Simulation summary

Q: What does r²SCAN give for MnSb2S4 (Pnma)?
A: The gap slope with pressure is -30.4 meV/GPa, the theoretical gap slope with log volume is 0.81 eV, the theoretical least direct gap slope with log volume is 0.60 eV, the log moment slope with log volume is 0.07 and the hydrostatic bulk modulus is 26.7 GPa.